Computed values

[r2SCAN meta-GGA] orthorhombic TeO2 (Ima2): computed nonpolar reference bandgap = 0.93 eV
[r2SCAN+U] orthorhombic NbVO4 (Cmm2): computed nonpolar reference bandgap = 0.68 eV